{"formula": "low-density a-InGaZnO4 model with ρ = 5.53 g·cm⁻³", "case": "Ga atom (bonded to 4 O at 1.83 to 1.86 Å), melt-quench model no. 3, without defects", "xc": "HSE06 on r2SCAN geometries", "remark": "such values missed their lab check; a learned potential made the glass", "quadrupole coupling C_Q of ⁷¹Ga [MHz]": 17.0}